First-principles data

Within r2SCAN+rVV10, a shorted capacitor of wurtzite Al0.75Y0.25N (0001) between Hf-ended HfN(111) electrodes (8 cation planes thick, ordered alloy with zigzag chains of the rarer cation, rock-salt HfN strained to fit the film, abrupt single-domain model, at the interface that the polarization points toward) (remark: not checked against measurements) is found to have an areal density of contacts from the film's Y to the electrode's Hf of 8.1 per nm², a shortest length of contacts from the film's Y to the electrode's Hf of 3.29 Å and a mean length of contacts from the film's Y to the electrode's Hf of 3.31 Å.